O vacancy near the a-Al<sub>2</sub>O<sub>3</sub>/c-In<sub>2</sub>O<sub>3</sub>(001) (bixbyite) interface, at a depth of 0.1 Å in amorphous Al<sub>2</sub>O<sub>3</sub> from interface 1
functional: HSE
remark: one site in one model; one charge is only metastable; a nearby site is lower; a lower state of another sort isn't counted; includes a wider rearrangement of the stack; a lower structure may be missing; this method missed its lab check
position of the +2/+1 defect level above the bixbyite In<sub>2</sub>O<sub>3</sub> valence band maximum: 2.82 eV
position of the +2/0 defect level above the bixbyite In<sub>2</sub>O<sub>3</sub> valence band maximum: 2.67 eV